{"formula": "Ga2AlN3", "sg": "Imm2", "xc": "r²SCAN", "clamped-ion permittivity ε_∞ computed with the r2SCAN functional": 5.00}